Calculated properties

We ran transition-state theory on optB88-vdW//r2SCAN+rVV10 on the reaction OctSH → C8H17S* + H* (by S-H scission; OctSH = 1-octanethiol) on amorphous Al₂O₃ surface with an OH density of 7.2 nm⁻² (surface cell area 2.22 nm², p = 10 Pa) (remark: r2SCAN+rVV10 missed its lab check on sticking probabilities; one patch of a glass that a learned potential made; the slab has a lower form; with estimated vibrations) and found that its log10[k(250 °C)/s⁻¹] for the adsorbed precursor state reacting is 6.1.
When the reaction Ru(EtCp)* + H2 → RuH* + EtCpH on non-crystalline Ta₂O₅ with 4.7 OH groups per square nanometre and Ru(EtCp) grafted onto O by reaction of 1,1′-diethylruthenocene with a surface O-H group (EtCpH eliminated) (surface cell area 1.27 nm², p = 10 Pa) is calculated with transition-state theory on optB88-vdW//r2SCAN+rVV10 (remark: not checked against measurements; a lower path may exist; one patch of a glass that a learned potential made; the adsorbed molecule has a nearly broken bond; the saddle covers only part of the step; the slab has a lower form; with estimated vibrations), the log10[k(250 °C)/s⁻¹] for the adsorbed precursor state reacting is 0.5.